First-principles data

r²SCAN+U and HSE06 predicts that orthorhombic Co2SiO4 in Pnma has an electronic permittivity of 3.45, an ionic permittivity of 4.63, a refractive index of 1.86, a birefringence of 0.054, a reflectance below the gap of 0.090 and an electronic polarisability of 7.96 Å³ per formula unit. As measured, Co2SiO4 (beta (modified spinel), Imma) has a refractive index of 1.93 (at 589 nm, middle principal value).
r²SCAN predicts that BaLa2GeN4 in Cmcm (remark: has imaginary modes) has an electronic permittivity of 7.17, a refractive index of 2.68, a birefringence of 0.113, a reflectance below the gap of 0.208, an electronic polarisability of 22.9 Å³ per formula unit and a highest polar longitudinal frequency of 759 cm-1.